DFT results

According to PBEsol, a neutral hafnium antisite on the aluminum site (Hf_Al) (site 1 of 2) in C14 Al2Hf (space group P6_3/mmc) (36-atom cell, Al-rich) (remark: doubtful: it includes the strain energy of another functional's geometry) has an energy of formation of 3.07 eV. According to HSE06, a neutral N vacancy in willemite-II Si3N4 (space group I-43d) (28-atom cell) has a calculated largest eigenvalue gap in the neighborhood of the Fermi level of 2.596 eV, a calculated electronic gap between occupied and empty levels of 0.000 eV, a total magnetization of the cell of 1 Bohr magnetons and a maximum spin magnetic moment on a single atom of 0.097 Bohr magnetons. In the lab, undoped Si3N4 (amorphous) shows a band gap of 5.0 eV (stoichiometric). At the PBE level, BiPdAu2 (space group P4/mmm) shows a DOS near EF (about ±0.4 eV) of 0.388 states/eV per atom. At the PBE level, the (10-10) surface plane of AlZr2N MAX phase (5.6 Å film) shows a mean nearest-neighbor separation of 2.348 Å, a film thickness t from the outermost nuclear positions of 5.569 Å and a minimum distance between any two atoms of 2.174 Å. According to PBE, a neutral copper antisite on the tin site (Cu_Sn) in SnAlCu2 (space group P-6m2) (32-atom cell) has a DOS near EF (about ±0.4 eV) of 0.370 states/eV per atom. At the PBE level, the (11-20) surface plane of AlNb2C MAX phase (4.7 Å film) shows a workfunction of 3.69 eV. At the r2SCAN level, a neutral vacant aluminum site (Va_Al) (4-fold site) in SnAl4O8 (space group C2/m) (26-atom cell) shows a total magnetization of the cell of 3 Bohr magnetons and a maximum spin magnetic moment on a single atom of 0.568 Bohr magnetons. According to PBE0@PBE, the (110) surface of NaH (space group Fm-3m) (3.4 Å film) has a calculated band gap of 4.51 eV. At the PBE level, MgCu2ZrC2 (space group P4/mmm) shows an a of 4.634 Å and a lattice constant c of 3.764 Å. According to HSE06, MoW3Te8 (space group P-6m2) has a calculated largest eigenvalue gap in the neighborhood of the Fermi level of 1.175 eV and a calculated electronic gap between occupied and empty levels of 1.175 eV. At the revPBE level, the (11-20) surface plane of BiNaSSe (space group R3m) (4.1 Å film) shows an E_vac − E_VBM of 4.83 eV. At the PBE level, the (0 0 1) surface plane of fcc La (space group Fm-3m) (15.3 Å film) shows a workfunction of 2.78 eV. Measurements on La (P63/mmc) find a work function of 3.4 eV.